First-principles data

amorphous HfO2 with 6.7 OH per nm², carrying the product of O-H* + Ru(cymene)(chd) → O-Ru(cymene)(chd·H)*, reaction Ru(cymene)(chd·H)* + H2 → RuH(cymene)* + chd·H2, 1.19 nm² cell, gas at 10 Pa | transition-state theory on rev-vdW-DF2//r2SCAN+rVV10 (remark: not checked against measurements; a lower path may exist; an unconfirmed saddle; one patch of a glass that a learned potential made; with estimated vibrations) | common logarithm of the net per-site reaction rate in s⁻¹ at 150 °C, competition from other reactions ignored: -11.4 | common logarithm of the net per-site reaction rate in s⁻¹ at 250 °C, competition from other reactions ignored: -8.7 | common logarithm of the net per-site reaction rate in s⁻¹ at 350 °C, competition from other reactions ignored: -6.8 | common logarithm of the net per-site reaction rate in s⁻¹ at 450 °C, competition from other reactions ignored: -5.5
methylated amorphous SiO2 as a model for SiOCH, with 2.8 Si–CH3 nm⁻² and 1.4 OH nm⁻², reaction C4H7O2* + H2 → nPrCOOH + H* at a full inhibitor layer of butanoic acid (bound by nPrCOOH + OH* → C4H7O2* + H2O; 0.7 per nm²), 1.45 nm² slab cell, gas phase at 10 Pa | transition-state theory on ωB97M-V//r2SCAN+rVV10 (remark: r2SCAN+rVV10 missed its lab check on layers' densities and losses; one patch of a glass that a learned potential made; the slab may have a lower form) | common logarithm of the net per-site reaction rate in s⁻¹ at 150 °C, competition from other reactions ignored: -17.5 | common logarithm of the net per-site reaction rate in s⁻¹ at 250 °C, competition from other reactions ignored: -13.8 | common logarithm of the net per-site reaction rate in s⁻¹ at 350 °C, competition from other reactions ignored: -11.2 | common logarithm of the net per-site reaction rate in s⁻¹ at 450 °C, competition from other reactions ignored: -9.3